Computed values

compound; space group; case; theory; density of states within about 0.2 eV of the Fermi level [states/eV per atom]
ReSSe; P63mc; at 1 GPa; rev-vdW-DF2; 0.735